## Sc3NiZn2 intermetallic [Cmmm], (010) surface, 6.9 Å film
MS-PBEl results
remark: doubtful: it includes the strain energy of another functional's geometry
surface energy σ: 1.47 J/m²

## magnesium bismuth nitride (Mg2BiN) [R-3m], (11-20) surface, 9.9 Å film
DFT (PBEsol) results
surface energy σ: 1.16 J/m²

## MnNi5 intermetallic [Cmmm], (100) surface, 7.0 Å film
vdW-DF-cx results
remark: doubtful: it includes the strain energy of another functional's geometry
surface energy σ: 2.97 J/m²

## iron nickel arsenide (Fe2NiAs) [I4/mmm], (100) surface, 7.0 Å film
DFT (PBEsol) results
surface energy σ: 1.90 J/m²

## CsRb2MgBr5 [Immm], (100) surface, 7.9 Å film
MACE-MPA-0 (machine-learned potential) results
surface energy σ: 0.21 J/m²

## silver gold gallium fluoride (Ag2AuGaF6) [C2/m], (010) surface, 4.3 Å film
r2SCAN+D3(BJ)-ATM results
remark: doubtful: it includes the strain energy of another functional's geometry
surface energy σ: 0.43 J/m²

## Ga4N2PAs [Cm], (010) surface, 3.5 Å film
r2SCAN+D4 results
remark: doubtful: it includes the strain energy of another functional's geometry
surface energy σ: 0.36 J/m²

## sodium lithium zinc selenide (NaLiZnSe2) [C2/m], (110) surface, 15.2 Å film
r2SCAN meta-GGA results
surface energy σ: 0.51 J/m²